## Pt2TaSe5Te (#8), Te-site Sb, 1 in every 6 substituted
r2SCAN+D3(BJ) results
remark: doubtful: the cells may differ in a second way, such as a distortion that only some of them made, so their differences needn't come from the stated change
average DOS within approximately ±0.4 eV of the Fermi level: 0.206 states/eV per atom

## (11-20)-oriented B5P2AsSb2 surface (#160), 3.4 Å thick film
GGA-PBEsol results
specific surface energy: 1.03 J/m^2